- K2Hg3Ge2S8 in Aea2: r2SCAN with spin–orbit coupling valence spin splitting 0.00 meV, valence spin splitting coefficient α 0.15 eV Å, conduction spin splitting 0.00 meV
- Sc2Co3Sn in P63/mmc: r2SCAN reflectance (450 nm) 53 %, reflectance (550 nm) 53 %, reflectance (633 nm) 59 %, reflectance (650 nm) 58 %
- tetragonal Sr₂PdAuN in P4/mmm: r2SCAN bulk modulus 67 GPa
- tetragonal NiCuBi in P4/nmm: r2SCAN quadrupole coupling size (Cu) 0.356 MHz, highest NQR line (Cu) 0.178 MHz, field gradient Vzz (Bi) -20.2 ×10²¹ V/m², field gradient's asymmetry (Bi) 0.00, quadrupole coupling size (Bi) 206 MHz, highest NQR line (Bi) 34.3 MHz
- orthorhombic Y₄Au₃Sn in Pmm2: r2SCAN elastic constant (C44) 44.4 GPa, elastic constant (C55) 13.9 GPa, elastic constant (C66) 54.7 GPa
- rhombohedral NbHTeSe in R3m: r2SCAN+rVV10 electrons per atom (filled shells, Nb 4d) 4.2, electrons per atom (filled shells, H 1s) 1.0, band centre from the valence band top (filled shells, H 1s) -5.74 eV, electrons per atom (filled shells, Te 5s) 1.8, band centre from the valence band top (filled shells, Te 5s) -10.81 eV, electrons per atom (filled shells, Te 5p) 4.1
- rhombohedral La₂MgIrO₆ in R3̄: r2SCAN density 7.95 g/cm³
- Ni2Fe3Sn(PO4)6 in R3: HSE06 sizes of the largest moments within atomic spheres (Fe) 4.00 μB, sizes of the largest moments within atomic spheres (Ni) 1.77 μB